Ag$_{3}$PbSe$_{4}$ [I$\bar{4}$2m] | r2SCAN+rVV10 | cell volume per atom: 27.4 Å³/atom
Eu$_{3}$(BO$_{3}$)$_{2}$ [C2/c] | r2SCAN | density: 6.43 g/cm3 | energy relative to competing phases: 4 meV per atom | atomisation energy per atom: 6.32 eV per atom; vs experiment: Eu3(BO3)2 (rhombohedral, R-3c): density = 6.31 g/cm³ (single crystal)